First-principles data

ordered AlP$_{0.4}$As$_{0.6}$ in R3m, (11$\bar{2}$0) surface, 6.0 Å film by PBE → surface energy per unit area 0.8 J m-2
MoSSe in P$\bar{3}$m1, two-dimensional structure, 1 layer by MS2 (remark: doubtful) → VBM depth below vacuum 6.1 eV
ordered MoS$_{1.5}$Te$_{0.5}$ in Cm by HSE06@PBE → theoretical direct gap E$_{g}$,dir 1.822 eV
CGeSi$_{2}$ in P3m1 by PBEsol → near-Fermi-level density of states (DOS, window half-width ≈ 0.4 eV) 0.228 states/eV per atom
Hg2ZnS2Se in P3m1, (11-20) surface, 10.4 Å film by PBE+D3(BJ) → conduction band minimum below the vacuum level 4.8 eV
PSi, arsenic at the phosphorus position ($\mathrm{As_{P}}$) (site 3 of 3) in a sheet, 1 in 18 by LDA → theoretical largest energy gap near the Fermi level 1.756 eV, theoretical occupied-unoccupied gap 1.756 eV
Cl$_{2}$O$_{2}$TiZn, sulfur at the chlorine position ($\mathrm{S_{Cl}}$) (next to 2 Ti) in a sheet, 1 in 8 by HSE03 (remark: doubtful) → VBM depth below vacuum 8.2 eV
AlGaO3 in R3c by PBE (remark: doubtful: it includes the strain energy of another functional's geometry) → E$_{f}$ -2.4 eV per atom
BaO$_{6}$Ta$_{2}$ in Pbam, (100) surface, 12.2 Å film by PBE → VBM depth below vacuum 5.6 eV
HfNi$_{3}$ in P6$_{3}$/mmc, (0001) surface, 8.6 Å film by PBEsol → theoretical E$_{gap}$ 0.0 eV
OZn in F$\bar{4}$3m, (110) surface, 6.4 Å film by MACE-MPA-0 (machine-learned potential) → surface energy per unit area 0.9 J m-2
CdIn$_{2}$S$_{2}$Se$_{2}$ in C2 by HSE06 (remark: doubtful: it includes the strain energy of another functional's geometry) → ΔH$_{mix}$ relative to CdIn$_{2}$Se$_{4}$ (I$\bar{4}$) and CdIn$_{2}$S$_{4}$ (I$\bar{4}$) 2.611 meV atom⁻¹
Cd2Zn4S3TeSe2 in Cm by r²SCAN → ρ$_{calc}$ 5.033 g/cm3, average distance from each atom to its closest neighbor 2.432 Å, a 13.54 Å, b lattice parameter 4.062 Å, lattice parameter c 11.53 Å, interaxial angle β in the conventional cell 115.4 °
TiS3 in P21/m, N substituting for S (site 2 of 3), 1 in 24 by r2SCAN+D3(BJ) → ΔE$_{sub}$ 2.7 eV
WVS4 in C2/m, sheet, 1 layer by optB88-vdW (remark: doubtful: it includes the strain energy of another functional's geometry) → E$_{f}$ -1.0 eV per atom
TaNbWVO8 in Pm by r²SCAN (remark: doubtful: it includes the strain energy of another functional's geometry) → ΔH$_{mix}$ relative to Nb$_{2}$WVO$_{8}$ (P2/m) and Ta$_{2}$WVO$_{8}$ (P2/m) -1.776 meV atom⁻¹